According to DFT-LDA, yttrium orthovanadate (I4$_1$/amd) has a formation energy of -3.33 eV per atom.

At the r²SCAN level, Si at the As position ($\mathrm{Si_{As}}$) in InTa$_4$C$_2$As (P-6m2) (1/4 substitution) shows a unit-cell parameter a of 3.239 Å, a c-axis length of 13.08 Å, a mean dopant–neighbour distance over the 6 closest atoms of 2.613 Å and a change in average atomic volume of -0.354 %.

At the PET-MAD-S 1.6 (machine-learned potential) level, neutral H in an interstitial position ($\mathrm{H_{i}}$) in Mo$_6$NbTi (Amm2) (32-atom simulation cell, with respect to the elemental phases) shows an energy of formation of -0.09 eV.

According to GGA-PBEsol, rhombohedral perovskite NiLaO$_3$ has an average DOS within approximately ±0.4 eV of the Fermi level of 0.415 states/eV per atom.

According to TASK, the (110) surface of BeCdO2 (I-42d) (4.9 Å film) has a CBM depth below vacuum of 2.39 eV.

According to DFT-LDA, AgBaSi (Immm) has an average DOS within approximately ±0.4 eV of the Fermi level of 0.628 states/eV per atom.

At the r2SCAN-L level, H substituting for N in TaN (P-62m) (1 in 18) shows an average DOS within approximately ±0.4 eV of the Fermi level of 0.172 states/eV per atom.

At the r²SCAN level, Sb substituting for Sn in CrSnO2 (P63/mmc) (1 in 8) shows a unit-cell parameter a of 3.064 Å, a c-axis length of 13.09 Å, a mean dopant–neighbour distance over the 2 closest atoms of 2.268 Å and a change in average atomic volume of 0.399 %.

At the r²SCAN level, a neutral Sc-site vacancy ($\mathrm{V_{Sc}}$) (next to 4 S and 2 Se) in ordered ScSe$_{0.25}$S$_{0.75}$ (Pm-3m) (periodic cell with 32 atoms) shows an average DOS within approximately ±0.4 eV of the Fermi level of 0.539 states/eV per atom.

At the HSE level, the (11-20) surface of PbMn2O6 (P-31m) (4.9 Å film) (remark: not the ground state) shows a net magnetization of 0.44 μB per atom.

According to r2SCAN+rVV10, a scandium tantalate(100) slab (Pmn2$_1$) (slab thickness = 5.9 Å) has a CBM depth below vacuum of 2.46 eV.

According to r²SCAN, a neutral Ru-site vacancy ($\mathrm{V_{Ru}}$) in Al$_3$RuTa$_2$ (P6$_3$/mmc) (periodic cell with 36 atoms) has an average outward breathing displacement of the defect's nearest neighbours of -0.111 Å and a largest host-atom relaxation distance of 0.136 Å.

At the HSE level, Cr at the Au position ($\mathrm{Cr_{Au}}$) in beta-AuTi$_3$ (Pm-3n) (1/8 substitution) shows an average DOS within approximately ±0.4 eV of the Fermi level of 0.797 states/eV per atom.

At the r²SCAN level, a WRuO$_5$(100) slab (Pmma) (slab thickness = 3.8 Å) shows a mean nearest-neighbour (NN) spacing of 1.834 Å, a distance between the top and bottom atomic planes of the slab of 2.461 Å and a minimum distance between any two atoms of 1.746 Å.

At the OFR2 level, In at the Cd position ($\mathrm{In_{Cd}}$) in CdCu$_2$O$_4$ (I4$_1$/a) (1/4 substitution) (remark: doubtful: it includes the strain energy of another functional's geometry) shows a substitution energy E$_{sub}$ of -1.60 eV.

At the HSE level, a (110) film of CaSnO3 (about 12 Å thick (on the ordered crystal's own axes)) shows a theoretical energy gap of 3.11 eV.